| crystal | space group | theory | ΔE(VB1–VB2) [eV] |
|---|---|---|---|
| CaH4I2O10·4H2O | C2/c, no. 15 | r²SCAN+rVV10 | 0.00 |
| C11H11N3S2 | P-1 | r²SCAN+rVV10 | 0.01 |
| Al2 Mg2 S3 Te2 | P-3m1, no. 164 | r²SCAN+rVV10 | 0.00 |
| Li1 N4 Sc2 Ta1 | Fmm2, no. 42 | r2SCAN meta-GGA | 1.61 |